Simulation summary

Within PBEsol ΔSCF on r²SCAN+rVV10 geometries, a Mo atom (bonded to 8 C, and to 4 Co of the surface) of intact adsorbed Mo(C6H6)2 on pristine cobalt (0001) substrate (at a coverage of 1.19/nm²) (remark: its lab check passed, but had no case like this; partly dissociated, with a bond stretched by over 18%; its calibration, in a metal, may not carry over; about the mean of a spin-split line; less sure for a transition metal in a compound) is found to have a core-level Mo 3d5/2 binding energy (from the Fermi level, calibrated to one measured line) of 227.79 eV.